{"formula": "bixbyite indium oxide", "case": "Cu dopant on an In site, charge +1, spin 3/2, on the In site with 6 O at a mean 2.18 Å, about C1 symmetry, nucleus: O with 1 Cu at 2.08 Å and 3 In at 2.16 to 2.22 Å, 2.08 Å from the atom with the most spin", "xc": "PBEsol on HSE06 geometries", "remark": "the ground state is unsure; not a gapped ground state in this method", "a_iso(¹⁷O) [MHz]": -12.4, "b(¹⁷O) in A∥ = a + 2b [MHz]": -8.50, "oxygen-17 quadrupole coupling constant (QCC) [MHz]": -2.88, "N↑ − N↓ in the atom's Voronoi cell [electrons]": 0.168}
{"formula": "alpha-quartz silica", "sg": "P3₂21", "case": "F in an interstitial position neighboring an As dopant on a Si site, charge +1, spin 1/2, about C1 symmetry, nucleus: O with 1 As at 1.68 Å and 1 Si at 1.68 Å, 2.38 Å from the atom with the most spin", "xc": "r²SCAN on HSE06 geometries", "remark": "in a test radical the isotropic part was over 25% off the all-electron value", "a_iso(¹⁷O) [MHz]": -4.12, "b(¹⁷O) in A∥ = a + 2b [MHz]": -8.86}